Formula	Space group	System	Method	Remark	Result
reaction Al(CH3CH(CH2)CH3)3* → Al(CH3CH(CH2)CH3)2* + CH3CH(CH2)CH3* on Al/Ni-terminated NiAl(110) precovered with 3.0 (EtCp) per nm²	-	1.64 nm² cell	RPBE//rev-vdW-DF2	only an estimate, as no saddle converged	E_TS relative to the gas-phase reactant 4.29 eV
a Ga vacancy with added 2 H near the interface of Al2O3 on GaN(0001)	-	3.4 Å into the GaN from interface 1, the Ga face, (0001), of GaN against Al2O3	HSE06	one site in one model; the defect moves or rebonds away from this site; includes a wider rearrangement of the stack; not checked against measurements	−ΔE for the capture of 2 free H atoms, with q = +4 before and after capture 7.57 eV; −ΔE for the capture of 2 free H atoms, with q = +3 before and after capture 7.59 eV; −ΔE for the capture of 2 free H atoms, with q = +2 before and after capture 8.00 eV; −ΔE for the capture of 2 free H atoms, with q = +1 before and after capture 9.27 eV; binding energy relative to 2 atomic H (positive if bound), Fermi level at the center of the GaN bandgap 9.07 eV
reaction Ta(NH2)Cp2* → TaCp2(NH)* + H* on N-terminated ε-TaN(10-11)	-	-	rev-vdW-DF2	this method puts whole depositions too far uphill	ΔE of reaction with adsorbates at infinite separation -1.53 eV
dinickel silicide	Pnma, orthorhombic	free-standing (010) slab, 0.92 nm thick,, 5 atomic layers	PBEsol on rescaled r2SCAN geometries	-	g(E_F), electronic density of states per atom at the Fermi level 0.574 states/(eV atom)
amorphous In-Zn oxide (In:Zn = 5:1)	-	O atom (bonded to 4 In; 3.91 Å from the defect) at an O vacancy (charge +2; the missing O was bonded to 3 In and 1 Zn; nearest metals Zn at 2.1 Å, In at 2.4 Å, In at 2.5 Å, In at 2.6 Å and In at 3.1 Å)	r2SCAN	such values missed their lab check; a learned potential made the glass; the sign means little, as η is near 1	electric quadrupole coupling constant C_Q of the O-17 nucleus 1.16 MHz; EFG asymmetry parameter η 0.96
perfect face-centred cubic Cu	-	pulled normal to (410) at 0 K with the lateral lattice held and no shear, in its smallest cell, which allows no slip, tension positive	RPBE	-	normal component of stress at 18% extension 16.4 GPa; normal component of stress at 21% extension 17.5 GPa; normal component of stress at 24% extension 18.2 GPa; normal component of stress at 27% extension 18.7 GPa; normal component of stress at 30% extension 19.0 GPa; normal component of stress at 33% extension 19.0 GPa
4H-silicon carbide	-	Re_Si defect, 4H polytype, charge +1, spin 1, on the quasi-cubic site of Si, about C3v symmetry, nucleus: C with 3 Si at 1.89 to 1.91 Å and 1 Re at 1.97 Å, 1.97 Å from the atom with the most spin, mean of 3 alike	HSE06	-	carbon-13 contact hyperfine coupling -12.8 MHz; axial component b of the carbon-13 hyperfine tensor (A∥ = a + 2b) -1.04 MHz; Voronoi spin population of the atom 0.044 electrons; net s-electron spin within the atom's projector augmented-wave sphere -0.004 electrons; p contribution to the site's PAW-sphere spin magnetisation -0.004 electrons
zircon-type ZrSiO4	-	Al_Si–P_Si center, charge +1, spin 1/2, about Cs symmetry, nucleus: Si with 4 O at 1.63 Å, 3.32 Å from the atom with the most spin	PBEsol on HSE06 geometries	the isotropic part lacks core polarization	isotropic hyperfine constant a(²⁹Si) 3.31 MHz; A_dip(²⁹Si) (A∥ = A_iso + 2A_dip) -0.21 MHz